Calculated properties

Fm-3m HfN(100) on I4/mmm Th2N2Te(101) | r²SCAN+rVV10 (remark: this method failed a lab check: work of separation) | work of separation (WoS) 0.92 J/m²